Simulation summary

When a Ga atom (bonded to 5 O; to 4 O without the defect; 2.71 Å from the defect) at interstitial H (charge +1; as a hydroxyl; nearest metals Zn at 2.3 Å, Ga at 2.6 Å, Ga at 2.7 Å, In at 2.9 Å and Zn at 2.9 Å) in amorphous InGaZnO_x (In/Ga/Zn molar ratio 1/1/4) is calculated with DFT (r2SCAN) (remark: such values missed their lab check; a learned potential made the glass), the NQCC C_Q for Ga-71 is 26.7 MHz and the quadrupolar asymmetry parameter ηQ is 0.43. When a Ga atom (bonded to 4 O; 3.89 Å from the defect) at an O vacancy holding two H (charge 0; as two H on metals; the missing O was bonded to 1 Ga and 3 Zn; nearest metals Ga at 1.7 Å, Zn at 2.2 Å, Zn at 2.4 Å, Zn at 2.5 Å and Zn at 3.3 Å) in amorphous Ga-Zn oxide (Ga:Zn = 1:2) is calculated with HSE06 on r2SCAN geometries (remark: such values missed their lab check; a learned potential made the glass; includes a lasting rearrangement of the glass), the NQCC C_Q for Ga-71 is 15.2 MHz. We ran DFT (r2SCAN) on a Ga atom (bonded to 4 O; 3.16 Å from the defect) at interstitial H (charge +1; as a hydroxyl; nearest metals Ga at 2.5 Å, Ga at 2.6 Å, Ga at 2.6 Å, Ga at 3.1 Å and Ga at 3.2 Å) in amorphous InGaZnO_x (In/Ga/Zn molar ratio 1/4/1) (remark: such values missed their lab check; a learned potential made the glass) and found that its NQCC C_Q for Ga-71 is 18.1 MHz and its quadrupolar asymmetry parameter ηQ is 0.45. We ran LAK on r2SCAN geometries on a Ga atom (bonded to 5 O; 2.67 Å from the defect) at interstitial H (charge -1; as a hydroxyl; nearest metals In at 2.5 Å, Ga at 2.7 Å, In at 2.8 Å, In at 2.8 Å and In at 3.1 Å) in amorphous In-Ga oxide (In:Ga = 3:1) (remark: such values missed their lab check; a learned potential made the glass; metals trap two of the electrons, and in HSE06 such forms are almost never as stable as charge +1) and found that its NQCC C_Q for Ga-71 is 22.9 MHz.